Simulation summary

orthorhombic Sc<sub>2</sub>Au (Pnma) / r2SCAN / net spin moment: 0.00 μ_B/atom
monoclinic Cs<sub>2</sub>BiHgI<sub>6</sub> (P2<sub>1</sub>/c) / r2SCAN+rVV10 / heat of formation: -0.96 eV/atom
tetragonal Mg<sub>2</sub>CdZnS<sub>4</sub> (I-42m) / r2SCAN+rVV10 / heat of formation: -1.26 eV/atom
monoclinic NaAgV<sub>2</sub>O<sub>4</sub>F<sub>4</sub> (P2/c) / r2SCAN / lattice contribution to the thermal conductivity along a at 300 K (Boltzmann transport, r2SCAN functional): 1.06 W/m·K / b-axis κ<sub>l</sub> at T = 300 K obtained by solving the BTE with the r²SCAN functional: 0.98 W/m·K / r2SCAN BTE lattice thermal conductivity along c at 300 K: 2.47 W/m·K / phonon MFP at 50% of cumulative κ<sub>L</sub> at 300 K from the Boltzmann transport equation with r2SCAN: 5.6 nm / isotopically pure average lattice thermal conductivity at 300 K (r2SCAN, BTE): 1.51 W/m·K / four-phonon scattering fraction for heat-carrying modes at 300 K from the Boltzmann transport equation with r2SCAN: 11.0 %